Computed values

Within DFT-r2SCAN, melt-quenched amorphous Co0.59Zr0.2Fe0.15B0.06 (remark: a learned potential made the glass) is found to have an isochoric specific heat capacity from harmonic phonons at 500 K of 0.389 kJ/(kg K) and an isochoric specific heat capacity from harmonic phonons at 600 K of 0.393 kJ/(kg K).
Within r²SCAN+rVV10, amorphous Ga16Se84 (remark: a learned potential made the glass; this method failed its lab check; its conductivities tend to be low) is found to have an Allen-Feldman thermal conductivity at 100 K of 0.134 W/(m K), an Allen-Feldman thermal conductivity at 150 K of 0.142 W/(m K), an Allen-Feldman thermal conductivity at 200 K of 0.145 W/(m K), an Allen-Feldman thermal conductivity at 250 K of 0.147 W/(m K), an Allen-Feldman thermal conductivity at 400 K of 0.149 W/(m K) and an Allen-Feldman thermal conductivity at 500 K of 0.149 W/(m K).
amorphous Ge31Si13In12Se44 was studied in r²SCAN+rVV10 (remark: a learned potential made the glass; this method failed its lab check; its conductivities tend to be low), where its Allen–Feldman (AF) thermal conductivity at T = 300 K equals 0.206 W/(m K) and its 300 K thermal diffusivity equals 0.140 mm²/s.
amorphous Si66Na34 oxide was studied in r²SCAN+rVV10 (remark: a learned potential made the glass), where its Cahill-Pohl minimum thermal conductivity at 300 K equals 0.94 W/(m K), its Cahill-Pohl lower limit to the thermal conductivity at high T equals 1.0 W/(m K), its longitudinal wave velocity equals 5.02 km/s and its transverse sound velocity equals 3.04 km/s.
glassy Zr0.67Hf0.25Ta0.08O2.04 was studied in r²SCAN+rVV10 (remark: a learned potential made the glass), where its dielectric constant (electronic part) equals 4.69 and its static dielectric constant κ equals 24.3.
Within r²SCAN+rVV10, glassy Si0.36Al0.35Y0.29O1.68 (remark: a learned potential made the glass; this method failed its lab check; its conductivities tend to be low) is found to have an Allen-Feldman thermal conductivity at 100 K of 0.434 W/(m K), an Allen-Feldman thermal conductivity at 150 K of 0.612 W/(m K), an Allen-Feldman thermal conductivity at 200 K of 0.738 W/(m K), an Allen-Feldman thermal conductivity at 250 K of 0.828 W/(m K), an Allen-Feldman thermal conductivity at 400 K of 0.978 W/(m K) and an Allen-Feldman thermal conductivity at 500 K of 1.03 W/(m K).
amorphous Si41Al38Ca21 oxynitride with 50% N was studied in r²SCAN+rVV10 (remark: a learned potential made the glass), where its dielectric constant (electronic part) equals 3.48 and its static dielectric constant κ equals 9.73.
melt-quenched amorphous Ni0.61Ta0.29Si0.1 was studied in DFT-r2SCAN (remark: a learned potential made the glass), where its mass density equals 11.8 g cm⁻³.